MnTaMoIr (space group F-43m)
functional: r2SCAN
remark: doubtful
volume per atom: 15.3 Å³ per atom

Pd5AuBi4 (space group Immm), at 2 GPa
functional: r2SCAN
longest Pd–neighbour distance in the first coordination sphere: 2.907 Å
volume change: -1.895 %

Ti3Pt3Ge2Si (space group Imm2), -1.6% biaxial strain in the (001) plane
functional: r2SCAN
lattice parameter a: 4.119 Å
lattice constant b: 12.37 Å
cell length c: 6.042 Å
D_calc: 9.736 g/cm^3
average nearest-neighbor distance ⟨dNN⟩: 2.530 Å
d_min(Pt–first shell): 2.504 Å

Sc3Al (space group Pm-3m), on the lattice of Sc3Sn
functional: HSE06
bulk modulus B: 56 GPa